DFT results

| compound | system | functional | remark | isotropic HFCC (29Si) of the atom with the largest spin population, charge state 0 [MHz] |
|---|---|---|---|---|
| dangling bond on Si bonded to three Si atoms near the interface of nitrogen-incorporated SiO$_2$ on Si(001) | located in Si, interface 1 at a distance of 1.4 Å | HSE | one site in one model; this method missed its lab check | -311.6 |